- strontium digermanide (R-3m): r2SCAN elastic constant (C11) 101 GPa, elastic constant (C12) 27.2 GPa, elastic constant (C13) 28.6 GPa, elastic constant (C33) 93.1 GPa, elastic constant (C44) 41.0 GPa, elastic constant (C14) 12.8 GPa